According to MS-B86bl, tetragonal LaRu2SiAs [I4mm] (+1% biaxial strain in the (001) plane) has a density of states within about 0.2 eV of the Fermi level of 0.411 states/eV per atom, an energy relative to the unstrained cell of 3.301 meV/atom and a mean in-plane stress, positive in tension of 3.244 GPa. At the r²SCAN+SOC level, Rh2Cu3 [R-3m] shows a density of states within about 0.2 eV of the Fermi level of 0.836 states/eV per atom. At the LDA level, orthorhombic VRh [Cmmm] (+0.8% uniaxial strain along [001]) shows a density of states within about 0.2 eV of the Fermi level of 0.813 states/eV per atom, a mean Fermi velocity of 2.761 10⁵ m/s, an energy relative to the unstrained cell of 0.766 meV/atom and a uniaxial stress, positive in tension of 2.756 GPa. According to SCAN+rVV10, Ca2Pd2In [Immm] (on the lattice of Ca2Pd2Ag) has a density of states within about 0.2 eV of the Fermi level of 0.522 states/eV per atom. At the LDA level, AuCuZnAl [P4mm] shows a density of states within about 0.2 eV of the Fermi level of 0.249 states/eV per atom and a mean Fermi velocity of 9.817 10⁵ m/s. According to PBEsol, CuAl6 [C2/m] has a density of states within about 0.2 eV of the Fermi level of 0.374 states/eV per atom. At the HSE06 level, tetragonal CaNiGeSi2 [I4mm] shows a density of states within about 0.2 eV of the Fermi level of 0.238 states/eV per atom. According to WC, tetragonal LaIr2In2 [I4/mmm] has a density of states within about 0.2 eV of the Fermi level of 0.539 states/eV per atom. At the HSE12 level, cubic Cu [Fm-3m] shows a density of states within about 0.2 eV of the Fermi level of 0.208 states/eV per atom and a mean Fermi velocity of 15.59 10⁵ m/s. According to SOGGA, tetragonal Ni2PtCo [P4/mmm] has a density of states within about 0.2 eV of the Fermi level of 1.401 states/eV per atom, a mean Fermi velocity of 2.670 10⁵ m/s, a spin polarisation near the Fermi level of -69.41 % and a largest spin moment on one atom of 1.799 μB. According to optB86b-vdW, orthorhombic Mo2CuNi [Pmm2] (on the lattice of Mo2IrNi) has a density of states within about 0.2 eV of the Fermi level of 0.854 states/eV per atom and a mean Fermi velocity of 3.036 10⁵ m/s. At the optB88-vdW level, hexagonal ScAgAl [P-6m2] shows a density of states within about 0.2 eV of the Fermi level of 0.807 states/eV per atom and a mean Fermi velocity of 3.900 10⁵ m/s. At the PBEsol level, B2 ScCu [Pm-3m] shows a density of states within about 0.2 eV of the Fermi level of 0.676 states/eV per atom, a mean Fermi velocity of 4.880 10⁵ m/s, a shear modulus (Hill average) of 43.28 GPa, a Young's modulus (Hill average) of 113.2 GPa, an elastic constant C11 of 140.4 GPa and an elastic constant C12 of 76.40 GPa. At the AM05 level, orthorhombic PtCu [Pmma] shows a density of states within about 0.2 eV of the Fermi level of 0.952 states/eV per atom and a mean Fermi velocity of 3.099 10⁵ m/s. At the HSE06 level, orthorhombic Hg3Ag [Cmmm] shows a density of states within about 0.2 eV of the Fermi level of 0.251 states/eV per atom and a mean Fermi velocity of 12.35 10⁵ m/s. At the r²SCAN+rVV10 level, WPtNi [I4mm] shows a density of states within about 0.2 eV of the Fermi level of 0.845 states/eV per atom, a mean Fermi velocity of 3.833 10⁵ m/s, a Drude plasma energy (mean over directions) of 5.811 eV, a Drude plasma energy (in the basal plane) of 6.338 eV, a Drude plasma energy (along c) of 4.581 eV and a resistivity times mean free path, ρλ (mean over directions) of 7.258 10⁻¹⁶ Ω m². At the PBEsol level, Mg2AlSn [I4/mmm] shows a density of states within about 0.2 eV of the Fermi level of 0.398 states/eV per atom, a mean Fermi velocity of 12.20 10⁵ m/s, a shear modulus (Hill average) of 19.96 GPa, a Young's modulus (Hill average) of 53.02 GPa, an elastic constant C11 of 70.83 GPa and an elastic constant C12 of 37.93 GPa. According to PBEsol+SOC, Ni6BiSb [Cmmm] has a density of states within about 0.2 eV of the Fermi level of 0.834 states/eV per atom. According to WC, cubic MoCd4 [Im-3m] has a density of states within about 0.2 eV of the Fermi level of 0.709 states/eV per atom, a spin polarisation near the Fermi level of -45.20 % and a largest spin moment on one atom of 1.714 μB. According to r2SCAN, tetragonal CuGeP2 [I-42d] (+2% biaxial strain in the (001) plane, other dimensions held) has a density of states within about 0.2 eV of the Fermi level of 0.509 states/eV per atom, an energy relative to the unstrained cell of 8.753 meV/atom and a mean in-plane stress, positive in tension of 3.625 GPa. According to M06-SX, hexagonal SrCuGe [P63/mmc] has a density of states within about 0.2 eV of the Fermi level of 0.317 states/eV per atom. According to HSE12s, rhombohedral CoSi [R-3m] has a density of states within about 0.2 eV of the Fermi level of 0.369 states/eV per atom and a mean Fermi velocity of 6.430 10⁵ m/s. According to LDA, VCo3Ga2 [P4/mmm] has a density of states within about 0.2 eV of the Fermi level of 0.728 states/eV per atom. According to r²SCAN+rVV10, GePbCSn [P-4m2] has a density of states within about 0.2 eV of the Fermi level of 0.173 states/eV per atom.